valentinite (Sb₂O₃), S dopant on an O site, site multiplicity 8, Wyckoff letter e, coordinates 0.15 0.06 0.86 by r2SCAN with HSE06 band edges (remark: further charges may be stable) -> unpaired electrons (charge +2) 0.00, unpaired electrons (charge +1) 1, unpaired electrons (charge 0) 0.00
rhombohedral Zn₄Se₃S (R3m, rhombohedral), S antisite on the Zn site, site at 0 0 0, multiplicity 3, Wyckoff letter a by r2SCAN with HSE06 band edges -> unpaired electrons (charge +1) 1, unpaired electrons (charge 0) 0.00, unpaired electrons (charge -2) 0.00